Task: estimate the DFT (r2SCAN) result for silicon substituted for carbon near the interface of SiO$_{2}$ with the (1-100) face of 4H-SiC (0.2 Å into the amorphous SiO2 from interface 2, at a site bonded to 1 O + 3 Si) (remark: one site in one model; one charge is only metastable; the same calculation in HSE06 missed its lab check).
Answer: (0/-1) charge transition level above the VBM of 4H-SiC 3.01 eV and (-1/-2) charge transition level above the VBM of 4H-SiC 3.43 eV